Calculated properties

Crystal & Space group & Functional & Remark & Lattice constant c [angstrom] \\
\hline
Pb3Ge2Se2Te3 & #160 & r2SCAN & doubtful & 55.55 \\